Simulation summary

A vacant O site (Va_O) in monoclinic HfO2 (O site surrounded by 4 Hf atoms averaging 2.20 Å away, m_tot(q = 0) = 0 μB, m_tot(q = -1) = 1 μB) was studied in r2SCAN + one-dimensional multiphonon theory with HSE06 coupling (remark: from an extrapolated curve; such values missed their lab check badly, and real capture can be far faster), where its direct multiphonon capture cross-section at 300 K (electron capture at charge 0) equals 1.3e-16 cm².